HSE06@PBE run on InBPSb (R3m) finished: theoretical smallest direct gap = 1.178 eV
SevenNet-l3i5 (machine-learned potential) run on tetragonal LaInScAlO6 (No. 82) finished: volume = 11.8 Å³/atom
DFT-PBEsol run on Sn2Si4C3Ge3 (P3m1) (remark: doubtful: it includes the strain energy of another functional's geometry) finished: formation energy = 0.42 eV/atom
DFT (LDA) run on cubic Ga3Li (No. 221) (remark: without LO-TO splitting) finished: highest zone-center phonon = 327 cm-1
DFT-PBE run on MgTiNi (P6222) finished: largest spin moment on one atom = 0.740 μB
DFT-r2SCAN run on monoclinic GeSi11 (No. 5), applied [100]–[010] shear of +2.25% finished: electron effective mass = 0.35 m_e
DFT-PBEsol run on rhombohedral TaMnB4 (No. 160), (0001) in-plane biaxial strain of -1% finished: density of states within about 0.2 eV of the Fermi level = 0.411 states/eV per atom, spin polarisation near the Fermi level = 16.31 %, largest spin moment on one atom = 1.265 μB, energy relative to the unstrained cell = 3.729 meV/atom, mean in-plane stress, positive in tension = -6.038 GPa
PBE+D3(BJ) run on trigonal Ti2Pt3Se10 (No. 164), (11-20) in-plane biaxial strain of -0.5% finished: strain normal to the (11-20) plane = 0.262 %
DFT-r2SCAN run on LiPdSn2 (Fm-3m) finished: volume = 19.1 Å³/atom
SevenNet-l3i5 (machine-learned potential) run on tetragonal lithium indium oxide (LiInO2) (No. 123) finished: formation energy = -1.34 eV/atom
PET-OMat-S (machine-learned potential) run on hexagonal Ni2HgSn (No. 183) finished: formation energy = -0.07 eV/atom
DFT-PBEsol run on orthorhombic NbMoSi4 (No. 65) finished: formation energy = -0.57 eV/atom